Calculated properties

[DFT-HSE06] CaScSe₂ (100) surface (P4/nmm, #129), film 9.9 angstroms in thickness: calculated bandgap energy = 0.00 eV
[DFT-r2SCAN] RbCuMnTe₂ (Imm2, #44), neutral vacancy on the Mn sublattice, 30-site supercell: calculated largest energy gap near the Fermi level = 1.105 eV, calculated gap between the highest occupied and lowest unoccupied levels = 0.000 eV
[r2SCAN+rVV10] Ti₂FePtSb₂ (110) surface (I-42d, #122), film 6.4 angstroms in thickness: electron affinity χ = 4.27 eV
[DFT-HSE06] NaBa₂RuO₆ (110) surface (Fm-3m, #225), film 8.7 angstroms in thickness: highest spin moment of any atom = 0.638 μB
[DFT-HSE06] CsCuCdSe2 (Cmme): calculated bandgap energy = 2.70 eV
[DFT-PBEsol] ordered Hf₀.₅Ti₀.₅Ni (P2₁/m, #11): lowest optical phonon frequency at Γ (imaginary shown as negative) = 92.29 1/cm
[DFT-r2SCAN] CsEuS₂ (11-20) surface (R-3m, #166), film 8.3 angstroms in thickness: net spin moment = 1.50 μ_B/atom
[rMS-RPBEl] PdCuAl2 (Fm-3m), Ni substituting for Pd, 1 in 8: DOS near E_F (about ±0.4 eV) = 0.205 states/eV per atom